HfSe3 (space group P2_1/m) by HSE06+D3 → net magnetization 0.00 μB/atom
kesterite Cu2ZnGeS4 by r²SCAN → ε_elec from r2SCAN 8.24; vs experiment: Cu2ZnGeS4 (phase not stated): electronic permittivity 6.3 (Sellmeier extrapolation to infinite wavelength, spectroscopic ellipsometry)
Be16TeSe7S8 (space group I-42m) by r2SCANh → ΔHf -1.05 eV/atom
ZnGeO3 ilmenite, (0001) face, slab: large by the study of adsorption in HSE06+D4 (starting from r2SCAN's structures) → energy of adsorption of H2O from the D4-corrected HSE06 hybrid functional -0.82 eV, energy of adsorption of NH3 from the D4-corrected HSE06 hybrid functional -1.10 eV, adsorption energy of H2O relative to that of NH3 at the HSE06-D4 level 0.28 eV
LaCuW2O8 (space group P-1) by DD-r2SCANH with spin-orbit coupling → smallest vertical gap relative to the band gap Eg, both from DD-r2SCANH 0.04 eV
Gd2AgO4 (space group Cmce) by r²SCAN → ΔHf -2.72 eV/atom
Na8Tl7Ni8ScF48 (space group P312), (0001) face by r²SCAN → surface energy per unit area 0.30 J/m²
YIrGe (space group Pnma), (201) face by r2SCAN+rVV10 → WF 3.62 eV